| formula | symmetry | case | theory | result |
|---|---|---|---|---|
| Cd5ZnS6 | R3 | - | DFT-PBEsol | density ρ 4.771 g/cm3; mean nearest-neighbour (NN) spacing 2.439 Å; length of lattice vector a 7.048 Å; unit-cell parameter c 19.90 Å; avg. NN distance at the S site (4 neighbors) 2.493 Å |
| Sn2GeSi | P3m1 | +2% uniaxial strain along [0001] | DFT-PBE | average volume per atom 29.1 Å³/atom |